[DFT-LDA] Al4 S3 Se3 (P1) (remark: doubtful: it includes the strain energy of another functional's geometry): energy of mixing from Al2Se3 and Al2S3 in the Cc structure = 7.460 meV/atom